Calculated properties

Within PET-OMat-S+D3(BJ) (machine-learned potential), GaInTe2 [No. 186] is found to have a formation energy of -0.28 eV/atom. Within LDA (VWN), MgVPCl [P4/mmm] (remark: doubtful) is found to have an average DOS within approximately ±0.4 eV of the Fermi level of 0.762 states/eV per atom. Within EAM (force field), AgCo [No. 59] (remark: doubtful: it relaxed to a cell whose proportions differ from the given one's by over 8%) is found to have an average volume per atom of 14.3 Å^3/atom. NaKH4N2 [No. 6] was studied in DFT-LDA, where its average electron effective mass equals 0.40 mₑ.